* Mn2Pd3Si2 in Pbam: DFT (PBE) a-axis lattice constant 6.190 Å, cell parameter along the b axis 8.712 Å, c lattice constant 3.853 Å
* Pt2Ir2GeSi3 in Pm: r2SCAN meta-GGA a-axis lattice constant 5.481 Å, cell parameter along the b axis 3.583 Å, c lattice constant 6.110 Å, crystal density 12.89 g/cc, average nearest-neighbor distance 2.414 Å, lattice parameter β (conventional cell) 90.64 deg
* Ga2S2Te in I4_1md: DFT (PBEsol) a-axis lattice constant 7.078 Å, c lattice constant 10.16 Å, crystal density 4.323 g/cc, average nearest-neighbor distance 2.361 Å, minimum distance from Ga to its nearest neighbors 2.311 Å, distance from Ga to its farthest first-shell neighbor 2.562 Å
* SnV2O6 in R3m: PBE+U a-axis lattice constant 9.966 Å, c lattice constant 14.12 Å
* SnCdO2 in P2_1/m, at 2 GPa: r2SCAN meta-GGA a-axis lattice constant 5.055 Å, cell parameter along the b axis 3.461 Å, c lattice constant 7.724 Å, crystal density 6.574 g/cc, average nearest-neighbor distance 2.109 Å, minimum distance from O to its nearest neighbors 2.039 Å
* W2IrPt in Pmm2, +1% uniaxial strain along [010]: r2SCAN meta-GGA a-axis lattice constant 2.754 Å, cell parameter along the b axis 4.516 Å, c lattice constant 4.882 Å, crystal density 20.65 g/cc, average nearest-neighbor distance 2.754 Å, minimum distance from Ir to its nearest neighbors 2.754 Å
* HgPbS2 in R3m, at 4.5 GPa: r2SCAN+D3(BJ) a-axis lattice constant 3.874 Å, c lattice constant 20.37 Å, crystal density 8.880 g/cc, average nearest-neighbor distance 2.756 Å, minimum distance from S to its nearest neighbors 2.697 Å, distance from S to its farthest first-shell neighbor 2.915 Å
* HfZr5N6 in C2/m, +1% uniaxial strain along [010]: DFT (PBEsol) a-axis lattice constant 5.552 Å, cell parameter along the b axis 9.741 Å, c lattice constant 5.552 Å, crystal density 8.440 g/cc, average nearest-neighbor distance 2.252 Å, minimum distance from Zr to its nearest neighbors 2.268 Å